DFT results

## ABC-type thermal ALD of Ru on Ru(0001) (A = Ru(PF3)5, B = CH3CH2I, C = H2), doses: 10 Pa for 2 s then 100 Pa for 10 s then 100 Pa for 10 s, with 5 s purges
a mean-field microkinetic model on optB88-vdW//rev-vdW-DF2 (worse than guessing on published processes) results
remark: this model missed its lab check; no growth of Ru, with solid C favoured; that may be false, as this functional puts deposition too far uphill
net GPC (Ru, 100 °C): 0.00 atoms/nm²
net GPC (Ru, 200 °C): 0.00 atoms/nm²
net GPC (Ru, 300 °C): 0.00 atoms/nm²
net GPC (Ru, 400 °C): 0.00 atoms/nm²